Simulation summary

| Crystal | Space group | System | Method | Remark | Result |
|---|---|---|---|---|---|
| MnO6PbTe (11-20) | P312 | 7.7 Å thick | HLE16 | not the ground state | total magnetic moment per atom 0.33 μB/atom |
| GaMgNiSr (11-20) | R3m | 4.2 Å thick | SevenNet-l3i5 (machine-learned potential) | - | E_surf 0.51 J/m^2 |
| Zr2Ni4InGa | P-3m1 | (11-20) surface, 10.4 Å film | r²SCAN | - | mean nearest-neighbour distance 2.518 Å; geometric slab thickness excluding atomic radii 9.049 Å; minimum interatomic distance 2.415 Å |
| Cu5Rh | R32 | - | r²SCAN | - | density of electronic states g(E) within roughly 0.4 eV on either side of the Fermi level 0.496 states/eV per atom |